First-principles data

Task: estimate the rev-vdW-DF2 result for the saddle point for H migration into the Ni/Si-terminated (010) surface of NiSi (axes b < a < c, the most weakly bound atom of an adsorbed layer of 10.4 H atoms/nm² (6 per cell), with the others left on the surface, between its most stable site up to 2.15 Å deep and that 2.15 to 4.3 Å deep).
Answer: largest shift in a host atom's position caused by all hydrogen atoms in the cell 0.30 Å and lattice distortion energy of the host per cell, induced by all H atoms together 0.60 eV